rhombohedral Ta3Cu2C2 [R-3m], (0001) surface / r²SCAN / surface energy 1.50 J/m2
rhombohedral ScNb2C2 [R-3m] / r²SCAN / density 6.24 g/cm³ / cohesive energy 7.08 eV/atom / states at Fermi level 0.543 per eV per atom
monoclinic LuTi8O6 [P2/m] / r²SCAN / shear modulus 117 GPa / Young's modulus 288 GPa
hexagonal YOs3Be2Al6 [P6/mmm] / r²SCAN / net moment 0.00 μB/atom
monoclinic CsZnPH4Br4 [P21/c] / r²SCAN+U, scaled to measurement / energy of Mn²⁺'s emission from r2SCAN+U 2.35 eV
monoclinic K3Cu3W2S7 [P21], (100) surface / r²SCAN / work function 3.96 eV
cubic Hf2SiN4 [Fd-3m], (310) surface / r²SCAN / surface energy 1.44 J/m2
hexagonal Ba2GaTaO6 [P63mc] / r²SCAN / volume 13.4 Å³/atom
rhombohedral CaLu2Te4 [R-3m] / r²SCAN+rVV10 / bulk modulus 30 GPa
K2Nb4WO9 [P4mm] / r²SCAN / energy of formation -2.44 eV/atom
Na2Co5O10 [P21/m], (010) surface / r²SCAN+U+rVV10 / ionization energy 3.62 eV
tetragonal WFe42Si13As2 [I4mm] / r²SCAN (remark: the magnetic order is undecided) / largest atomic moment 2.94 μB / magnetisation 1.62 T / size of the spin polarisation at Fermi level 31 % / lead of parallel spins over the best other order 0.0 meV per magnetic atom
tetragonal Li2HgSnTe4 [I-4] / r²SCAN / calculated band gap 1.33 eV
tetragonal CuAlPo2 [I-42d] / r²SCAN+rVV10 / net moment 0.00 μB/atom
La2Gd2Si2O7S3 [I41/amd] / r²SCAN / volume 15.8 Å³/atom
orthorhombic YZn [Cmcm] / r²SCAN / mean energy of a set of vacancies 1.48 eV
monoclinic NaY14Ga3S12 [Cm], (010) surface / r²SCAN / surface energy 0.75 J/m2
Ca15Zn4BeO20 [P1] / r²SCANh / electronic permittivity 3.52 / lowest optical vibration at Γ 60 cm⁻¹ / highest vibration at Γ, with the longitudinal shift 855 cm⁻¹
tetragonal La5AuTe4 [I4/m] / r²SCAN+rVV10 / volume 33.0 Å³/atom
monoclinic Cs2NaTaTe4 [C2/c] / r²SCAN+rVV10 / volume 43.6 Å³/atom
hexagonal LuCuS2 [P63mc] / r²SCAN / net moment 0.00 μB/atom
monoclinic Ti5V4C6 [P21/m], neutral C-site vacancy (v_C), carbon-rich environment / r²SCAN / defect formation energy 2.39 eV
monoclinic BiIrO4 [P21/c] / r²SCAN (remark: the magnetic order is undecided) / largest atomic moment 0.39 μB / magnetisation 0.00 T / size of the spin polarisation at Fermi level 0.00 % / lead of parallel spins over the best other order -3 meV per magnetic atom
Cd15AlGe15BiAs32 [P1] / HSEsol / volume 25.0 Å³/atom
triclinic Cu5Al25TeS39 [P1] / derived from HSE06, and from the study of doping limits (r²SCAN+rVV10, against HSE06's band edges) / span between the two doping limits 0.98 eV
Sc2Ta2W3Re2 [I4/mmm], (001) surface / r²SCAN+rVV10 / surface energy 0.99 J/m2
cubic La6Cu16Al7 [Fm-3m] / r²SCAN / density 6.66 g/cm³ / cohesive energy 4.10 eV/atom / states at Fermi level 0.60 per eV per atom
tetragonal Sr8Hf3Ge5O24 [I41/a] / r²SCAN / density 5.73 g/cm³ / energy above competing phases 29 meV/atom / cohesive energy 5.94 eV/atom
NiHf6Te8 [R-3] / r²SCAN / energy of formation -0.77 eV/atom
PbHg2Sc3Hf3N5 [R3m] / PBEsol / energy of formation -1.48 eV/atom
rhombohedral AlGeS3 [R-3] / HSE06 / calculated least direct gap 3.01 eV
orthorhombic RhPbBi [Fmmm], (100) surface / r²SCAN / surface energy 0.29 J/m2